| compound | space group | method | result |
|---|---|---|---|
| ordered SnW0.5Mo0.5Te4 | P3m1, trigonal | r²SCAN+SOC | theoretical bandgap 0.00 eV |
| ordered Al0.5Ga1.5Se3 | Cm, monoclinic | HSE06 | E_f -0.78 eV atom⁻¹ |